Rh3In2Ga in Cmmm, No. 65
functional: r2SCAN meta-GGA
NN Rh–Ga separation: 2.60 angstrom
NN Rh–In separation: 2.68 angstrom

BaAg2CuF6 in P21/c
functional: r2SCAN meta-GGA
net magnetization: 0.075 T

AgNiTc2O8 in C2/m, No. 12
functional: r2SCAN+U
Drude plasma energy ħΩ_p: 0.75 eV
RMS Fermi velocity: 0.96 ×10⁵ m/s
ρ_0λ product: 90.9 ×10⁻¹⁶ Ω m²
lowest Drude plasma frequency: 0.58 eV
ω_p,max: 0.87 eV
best-axis ρλ: 70.5 ×10⁻¹⁶ Ω m²

Ni3Ge in Pmmn, No. 59
functional: r2SCAN meta-GGA
NN Ni–Ge separation: 2.46 angstrom
first-neighbor distance r(Ni–Ni): 2.47 angstrom

Hf6Ge2B in P-62m, No. 189
functional: r2SCAN meta-GGA
calculated energy band gap: 0.00 eV

W2Mn3Fe in R-3m, No. 166
functional: r2SCAN meta-GGA
avg. spin mag. moment per Mn (own + induced): 2.08 μB
avg. spin mag. moment per Fe (own + induced): 1.94 μB

ScMn6Ge6 in Immm, No. 71
functional: r2SCAN meta-GGA
partial DOS of Sc 3d states at E_F per eV and Sc atom: 0.54
partial DOS of Mn 3d states at E_F per eV and Mn atom: 0.55
partial DOS of Ge 4s states at E_F per eV and Ge atom: 0.026
partial DOS of Ge 4p states at E_F per eV and Ge atom: 0.15

KTl2ScCl6 in R-3, No. 148
functional: r2SCAN+rVV10
density of states effective mass for electrons: 7.5 mₑ
effective density of states in the conduction band at room temperature: 5.1e+20 cm^-3
gap to the next-higher conduction band: 0.00 eV
valence-band hole effective mass: 3.6 mₑ
valence-band density-of-states effective mass: 5.5 mₑ
valence-band effective DOS at room temperature: 3.2e+20 cm^-3